Calculated properties

1. the reaction Ru(chd)(CO)3* + O* → Ru(CO)3* + cyclo[CH(O)CH2CH2CHCHCH]* on Ru(0001) precovered with 5.0 O per nm², 1.59 nm² cell, chd: 1,3-cyclohexadiene: rev-vdW-DF2 (remark: this method missed its lab check on clean surfaces' barriers; the layer rearranges into a higher form than its reference, and a lower one may exist; only an estimate, as no saddle converged) activation energy Ea (reference: reactants adsorbed separately) 2.79 eV
2. the reaction MoCl5* + AlH3* → AlH3Cl* + MoCl4* on Mo(110): rev-vdW-DF2 (remark: this method missed its lab check; only an estimate, as no saddle converged) activation energy Ea (reference: reactants adsorbed separately) 0.51 eV
3. reaction dmap* + N2H4* → Hdmap* + NH2NH* on Cu(111), Hdmap: 1-dimethylamino-2-propanol, dmap: 1-dimethylamino-2-propoxide: rev-vdW-DF2 (remark: this method missed its lab check) activation energy Ea (reference: reactants adsorbed separately) 0.69 eV
4. Langmuir–Hinshelwood reaction between C6H6* and O* giving cyclo[CCHCHCHCHCH]* and OH* on Ir(111): r²SCAN+rVV10//rev-vdW-DF2 (remark: the same calculation in rev-vdW-DF2 missed its lab check) activation energy Ea (reference: reactants adsorbed separately) 1.92 eV
5. reaction Ta((CH3)3CN)(N(CH3)2)3(NH)* + H* → Ta((CH3)3CN)(N(CH3)2)2(NH)* + HN(CH3)2* on N-terminated ε-TaN(10-11): RPBE//rev-vdW-DF2 (remark: a much lower path may exist) activation energy Ea (reference: reactants adsorbed separately) 2.50 eV
6. reaction AlH(CH3)2* + RhCl(PF3)2* → AlH(CH3)2Cl* + Rh(PF3)2* on the Al/Rh-terminated RhAl(110) surface: rev-vdW-DF2 (remark: this method missed its lab check; a bond is so stretched that an adsorbate may be little more than its pieces; the barrier may be far too high, as the path may not begin at the reactant's lowest pose; only an estimate, as no saddle converged) activation energy Ea (reference: reactants adsorbed separately) 1.50 eV
7. elementary step cyclo[CH(O)CHCHCHCH]* + O* -> cyclo[CCHCH(O)CHCH]* + OH* on the W(110) surface: r²SCAN+rVV10//rev-vdW-DF2 (remark: the same calculation in rev-vdW-DF2 missed its lab check) activation energy Ea (reference: reactants adsorbed separately) 1.71 eV
8. reaction Rh(C2H4)2(Cp)* + O* → Rh(cyclo[CCHCHCHCH])(C2H4)2* + OH* on Rh(111) precovered with 5.1 O per nm², cell cross-section 1.57 nm^2: RPBE//rev-vdW-DF2 activation energy Ea (reference: reactants adsorbed separately) 1.17 eV
9. reaction Ni(Cp)* + O* → Ni(cyclo[CCHCHCHCH])* + OH* on Ni(111): r²SCAN+rVV10//rev-vdW-DF2 (remark: the same calculation in rev-vdW-DF2 missed its lab check) activation energy Ea (reference: reactants adsorbed separately) 1.29 eV
10. surface reaction H2O_ads + I_ads → HI_ads + OH_ads on Ru/Si-terminated CsCl-structure RuSi(110): rev-vdW-DF2 (remark: this method missed its lab check) activation energy Ea (reference: reactants adsorbed separately) 1.10 eV
11. reaction Rh(Cp)* + H* → Rh* + CpH* on Si-terminated MnP-type RhSi(011) (axes b < a < c): optB88-vdW//rev-vdW-DF2 (remark: the same calculation in rev-vdW-DF2 missed its lab check; the path may rise further; only an estimate, as no saddle converged) activation energy Ea (reference: reactants adsorbed separately) 2.32 eV
12. the reaction Ti(CH3)* + H* → Ti* + CH4* on Al-terminated Al3Ti(110): r²SCAN+rVV10//rev-vdW-DF2 (remark: the same calculation in rev-vdW-DF2 missed its lab check; the saddle is only one stage's, and another may be higher; DFT didn't follow the whole path) activation energy Ea (reference: reactants adsorbed separately) 0.60 eV
13. the reaction MoO2NCl* + H* → MoO2N* + HCl* on Mo/N-terminated β-Mo2N(001): RPBE//rev-vdW-DF2 (remark: the program warned about an electronic state; only an estimate, as no saddle converged; the top lies below the separated reactants or products) activation energy Ea (reference: reactants adsorbed separately) 1.61 eV
14. surface reaction CHNC* + O* ⟶ CNC* + OH* on the Co(0001) slab: optB88-vdW//rev-vdW-DF2 (remark: the same calculation in rev-vdW-DF2 missed its lab check) activation energy Ea (reference: reactants adsorbed separately) 1.33 eV
15. step MoF2* + H* → MoF* + HF* on Mo3Si(110) with Si termination: rev-vdW-DF2 (remark: this method missed its lab check; the saddle is only one stage's, and another may be higher; DFT didn't follow the whole path) activation energy Ea (reference: reactants adsorbed separately) 1.25 eV
16. TiCl4* + H* reaction yielding TiCl3* + HCl* on the Si-terminated (021) face of TiSi2 in the C49 structure (axis convention a < c < b): rev-vdW-DF2 (remark: this method missed its lab check; the path may rise further; only an estimate, as no saddle converged) activation energy Ea (reference: reactants adsorbed separately) 0.58 eV
17. Al(CH3)2* + RuCl4* → Al(CH3)2Cl* + RuCl3* on RuAl(100) (Al termination): optB88-vdW//rev-vdW-DF2 (remark: the same calculation in rev-vdW-DF2 missed its lab check) activation energy Ea (reference: reactants adsorbed separately) 0.10 eV
18. reaction AlH(CH3)2* + ScBr3* → AlH(CH3)2Br* + ScBr2* on the Al/Sc-terminated Al3Sc(111) surface: r²SCAN+rVV10//rev-vdW-DF2 (remark: the same calculation in rev-vdW-DF2 missed its lab check; the saddle is only one stage's, and another may be higher; DFT didn't follow the whole path; the top lies below the separated reactants or products) activation energy Ea (reference: reactants adsorbed separately) 0.79 eV
19. the reaction AlH(CH3)2* + TiCl4* → AlH(CH3)2Cl* + TiCl3* on Al-terminated γ-TiAl(110): RPBE//rev-vdW-DF2 activation energy Ea (reference: reactants adsorbed separately) 0.76 eV
20. reaction MoCp2* + H* → Mo(Cp)* + CpH* on Si-terminated tetragonal MoSi2(112): optB88-vdW//rev-vdW-DF2 (remark: the same calculation in rev-vdW-DF2 missed its lab check; the surface itself rearranges; the saddle is only one stage's, and another may be higher; DFT didn't follow the whole path) activation energy Ea (reference: reactants adsorbed separately) 1.28 eV